NbHf3N4 (space group I4/mmm) by r2SCAN meta-GGA -> atomic volume 11.4 Å^3/atom